orthorhombic Ca₃GaSb₃ (space group Pnma) by r²SCAN+rVV10 => average Ca Bader charge 1.41 e, average Ga Bader charge 0.18 e, average Sb Bader charge -1.47 e
rhombohedral LaFeO₃ (space group R3̄c) by r²SCAN+U shifted to the HSE06 gap => static index of refraction (electronic only) 2.24, optical permittivity ε_opt 5.03, index of refraction at 589 nm 2.32, Δn(λ → ∞) 0.065, birefringence at 589 nm 0.070, Abbe number 20
orthorhombic CsBa₂US₅ (space group Immm) by r²SCAN+rVV10 => Ba quadrupolar coupling constant C_Q (absolute value) 33.3 MHz, max. NQR freq. (Ba) 17.5 MHz
tetragonal W₄MoCr (space group P4/mmm) by r2SCAN => C11 526 GPa, C12 187 GPa, C13 191 GPa, C33 533 GPa, C44 126 GPa, C66 130 GPa